Calculated properties

GGA-PBEsol gives Ir_1 on Ti(0001) (remark: the program warned about an electronic state) a distance to the nearest Ti atom (at its lowest site) of 2.34 Å, a height above the clean surface's outermost atom (at its lowest site) of 1.61 Å and a magnitude of its Hirshfeld spin moment (at its lowest site) of 0.00 μB.
rev-vdW-DF2 gives a single aluminum adatom on bare TiN(111) ending in Ti a distance to the nearest Ti atom (at its lowest site) of 2.66 Å, a height above the clean surface's outermost atom (at its lowest site) of 2.03 Å, a Bader charge (at its lowest site) of -0.52 e and a magnitude of its Hirshfeld spin moment (at its lowest site) of 0.00 μB.
GGA-PBEsol gives a single Co adatom on Ta(110) covered by one pseudomorphic Ti layer (remark: functionals disagree on its spin; the added element's arrangement is assumed) a distance to the nearest Ti atom (at its lowest site) of 2.23 Å, a height above the clean surface's outermost atom (at its lowest site) of 1.50 Å, a Bader charge (at its lowest site) of -1.00 e and a magnitude of its Hirshfeld spin moment (at its lowest site) of 0.00 μB.